Calculated properties

compound	space group	method	mean linear thermal expansion at 300 K by a learned potential [10⁻⁶/K]	mean linear thermal expansion from 300 to 1000 K by a learned potential [10⁻⁶/K]	mean Grüneisen parameter at 300 K by a learned potential	thermal pressure coefficient at 300 K by a learned potential [MPa/K]	thermal expansion along a at 300 K by a learned potential [10⁻⁶/K]	thermal expansion along b at 300 K by a learned potential [10⁻⁶/K]
tetragonal Sc2BC2	I4/mmm, #139	a learned potential, quasi-harmonic to first order, on a structure that the potential relaxed and DFT didn't	6.3	7.8	1.16	2.82	7.7	7.7